Task: estimate the PBEsol result for Ba-site Y in SrBa₂TeO₆ [R3̄, No. 148] (1 of 8 replaced) (remark: doubtful).
Answer: substitutional energy 0.68 eV

Q: What does PBEsol give for a (110)-oriented Hf₄CN₃ surface [P4/mmm, No. 123] (d_slab = 6.8 Å)?
A: The γ_surf is 1.72 J/m2.

Q: What does PBEsol give for a neutral Ti vacancy in HfTi4N4 [I4/m] (36-atom cell)?
A: The near-Fermi-level density of states (DOS, window half-width ≈ 0.4 eV) is 0.404 states/eV per atom.

Task: estimate the rVV10 result for Pt₃Te₈ [R3̄, No. 148] (remark: doubtful: it includes the strain energy of another functional's geometry).
Answer: E_form -0.19 eV per atom

Q: What does r²SCAN-L give for Sn substituting for Ga in CrPt6Ga [P4/mmm] (1 in 4)?
A: The near-Fermi-level density of states (DOS, window half-width ≈ 0.4 eV) is 0.928 states/eV per atom, the spin polarization around the Fermi energy is 40.05 %, the net magnetic moment of the simulation cell (spin only) is 11.77 Bohr magnetons and the largest on-site spin moment is 3.032 Bohr magnetons.

Task: estimate the TM result for Mn3Fe4 [C2/m] (remark: doubtful: it includes the strain energy of another functional's geometry).
Answer: E_form 0.09 eV per atom

Task: estimate the PBEsol result for Te substituting for Se in Zn4S3Se [P63mc] (1 in 6).
Answer: substitutional energy 0.92 eV

Task: estimate the HSE06 result for a (101̄0)-oriented Al₂Fe₃Si surface [P6₃/mmc, No. 194] (d_slab = 4.1 Å).
Answer: calculated energy band gap 0.00 eV

Q: What does mBEEF give for RhNaRb₂Cl₆ [P3̄m1, No. 164]?
A: The harmonic mean of the directional hole effective masses is 4.147 m_e.

Q: What does r2SCAN give for B-site S in orthorhombic RuB₂ (1 of 16 replaced)?
A: The substitutional energy is 2.95 eV.

Q: What does r²SCAN+SOC give for B substituting for C (next to 6 Nb) in TaNb2MoC2 [P3m1] (1 in 8) (remark: doubtful: it includes the strain energy of another functional's geometry)?
A: The substitutional energy is 0.61 eV.

Q: What does PBEsol give for a neutral H interstitial in VW7 [P4/mmm] (32-atom cell)?
A: The near-Fermi-level density of states (DOS, window half-width ≈ 0.4 eV) is 0.426 states/eV per atom.